Simulation summary

Compound; Symmetry; Functional; Result
As2Ni5O12; C2, no. 5; r2SCAN+U; "density 5.22 g/cm³; energy above competing phases 96 meV/atom"
O5RuSr; C2/m, no. 12; DFT-r2SCAN; "density 4.31 g/cm³; energy above competing phases 102 meV/atom; cohesive energy 4.64 eV/atom"
O4Ru3; P2_1/c, no. 14; DFT-r2SCAN; "density 7.99 g/cm³; energy above competing phases 95 meV/atom; cohesive energy 5.25 eV/atom; states at Fermi level 0.49 per eV per atom"
InRu2Sb5; P2_1, no. 4; r2SCAN+rVV10; "density 7.91 g/cm³; energy above competing phases 50 meV/atom; cohesive energy 3.97 eV/atom; states at Fermi level 0.08 per eV per atom"